CoCp(CO)2 adsorbed on Si-terminated CoSi2(111) precovered with 2.7 N(CH3)2 per nm², 1.49 nm² cell by rev-vdW-DF2 → nearest surface Si distance from adsorbate Co 2.40 Å, shortest Co-Co bond length at the adsorbate/surface interface 2.67 Å, nearest surface Co distance from adsorbate C 1.82 Å, longest Co-C bond length in the adsorbate 2.16 Å, longest C–C bond in the adsorbed species 1.45 Å, longest C-O bond length in the adsorbate 1.20 Å